Calculated properties

Calculations on FeZn2Al6 [#189] (-0.5% isotropic strain within the (0001) plane) with GGA-PBEsol yield an electronic density of states near the Fermi level (within about 0.2 eV) of 0.424 states/eV per atom, a strain energy per atom of 0.530 meV per atom and a mean in-plane normal stress in the tension-positive convention of -1.021 GPa. With r²SCAN, we obtain for MoCo7 [#47] (at the lattice parameters of FeCo7) an electronic density of states near the Fermi level (within about 0.2 eV) of 0.822 states/eV per atom, a spin polarization P close to the Fermi level of -40.12 % and a largest local magnetic moment (spin contribution) of 1.922 Bohr magnetons. Calculations on Co2PtNiSi2 [#115] with OFR2 yield an electronic density of states near the Fermi level (within about 0.2 eV) of 0.568 states/eV per atom. With HSE06, we obtain for AuNi2InSn4 [#164] (-0.5% isotropic strain within the (11-20) plane) an electronic density of states near the Fermi level (within about 0.2 eV) of 0.352 states/eV per atom, a strain energy per atom of 0.557 meV per atom and a mean in-plane normal stress in the tension-positive convention of -0.864 GPa. With GGA-PBEsol, we obtain for ruthenium metal [#225] (+0.5% isotropic strain within the (111) plane) an electronic density of states near the Fermi level (within about 0.2 eV) of 1.062 states/eV per atom, an average electron speed at the Fermi level of 6.863 10⁵ m/s, a strain energy per atom of 1.373 meV per atom and a mean in-plane normal stress in the tension-positive convention of 3.673 GPa. Calculations on FePtSi [P63/mmc] (on the lattice of FeNiSi) with LDA yield an electronic density of states near the Fermi level (within about 0.2 eV) of 0.938 states/eV per atom and a largest local magnetic moment (spin contribution) of 0.000 Bohr magnetons. With GGA-PBEsol, we obtain for RuRh4Ni5 [P3m1] (+0.75% biaxial strain in the (0001) plane) an electronic density of states near the Fermi level (within about 0.2 eV) of 1.683 states/eV per atom, a spin polarization P close to the Fermi level of -34.32 %, a largest local magnetic moment (spin contribution) of 0.786 Bohr magnetons, a strain energy per atom of 1.979 meV per atom and a mean in-plane normal stress in the tension-positive convention of 3.304 GPa. Calculations on Nb2PtNiCu2Al2 [#115] with vdW-DF yield an electronic density of states near the Fermi level (within about 0.2 eV) of 0.603 states/eV per atom. With SCAN, we obtain for Cd2LaInSi [#107] an electronic density of states near the Fermi level (within about 0.2 eV) of 0.520 states/eV per atom. With GGA-PBEsol, we obtain for TiMoIrSi3 [#38] an electronic density of states near the Fermi level (within about 0.2 eV) of 0.596 states/eV per atom. With rMS-RPBEl, we obtain for PtPd2Au [#123] (+2% isotropic strain within the (001) plane) an electronic density of states near the Fermi level (within about 0.2 eV) of 1.400 states/eV per atom, an average electron speed at the Fermi level of 2.813 10⁵ m/s and a mean in-plane normal stress in the tension-positive convention of 2.327 GPa. Calculations on AuCuZn2 [#59] (-2.4% (001) biaxial strain, out-of-plane dimension fixed) with LDA yield an electronic density of states near the Fermi level (within about 0.2 eV) of 0.285 states/eV per atom. Calculations on ordered In0.8Ga0.2Sb [#166] (pressure: 2 GPa) with r²SCAN yield an electronic density of states near the Fermi level (within about 0.2 eV) of 0.547 states/eV per atom. With HSE06, we obtain for Sc3C2 [P-3m1] an electronic density of states near the Fermi level (within about 0.2 eV) of 0.217 states/eV per atom, a modulus of rigidity (Hill average) of 37.10 GPa, a Young's modulus E in the Hill approximation of 95.37 GPa, an elastic stiffness coefficient c11 of 228.1 GPa, an elastic stiffness coefficient c12 of 64.10 GPa and an elastic stiffness coefficient c13 of 18.70 GPa. With r²SCAN+rVV10, we obtain for ScCrW4 [#8] (pressure: 3 GPa) an electronic density of states near the Fermi level (within about 0.2 eV) of 0.667 states/eV per atom. With GGA-PBEsol, we obtain for Ag2Te3 [#43] (strained +5.4% in shear between [001] and [100]) an electronic density of states near the Fermi level (within about 0.2 eV) of 0.137 states/eV per atom, a strain energy per atom of 4.275 meV per atom and a shear stress of 0.857 GPa.